Computed values

| formula | space group | case | method | result |
|---|---|---|---|---|
| Cd<sub>31</sub>Te<sub>32</sub> | P-43m | spin polarization neglected | r2SCAN | calculated band gap 0.00 eV |
| ordered AgBiSe<sub>0.5</sub>S<sub>1.5</sub> | Imm2 | - | r2SCAN+rVV10 | density 7.39 g/cm³; energy above competing phases 45 meV/atom; cohesive energy 3.19 eV/atom |
| Zn<sub>7</sub>Zr<sub>6</sub>Li | R-3 | - | r2SCAN | volume 17.9 Å³/atom |
| B<sub>18</sub>C<sub>5</sub>N<sub>17</sub> | I-4 | - | r2SCAN | bulk modulus 386 GPa |
| Sc3GaAs4 | P-43m | neutral Ga vacancy | r2SCAN | change of the net moment by a vacancy 0.00 μB |
| Ni2VPb | Pmmn | - | r2SCAN | density 9.40 g/cm³; energy above competing phases 185 meV/atom; cohesive energy 4.18 eV/atom; states at Fermi level 0.72 per eV per atom |
| BiRu<sub>2</sub>NbZr<sub>4</sub>Ba | P4/nmm | - | r2SCAN | bulk modulus 55 GPa |
| V<sub>2</sub>Tl<sub>2</sub>O<sub>7</sub> | P2<sub>1</sub>/c | - | r2SCAN+U | shear modulus 14 GPa; Young's modulus 38 GPa |